First-principles data

| formula | space group | theory | result |
|---|---|---|---|
| Cu2HfO3 | #2 | r2SCAN meta-GGA | formation energy from the elements -2.05 eV atom⁻¹ |
| AlGaInMnO6 | #157 | r2SCAN meta-GGA | theoretical band-gap energy 0.21 eV |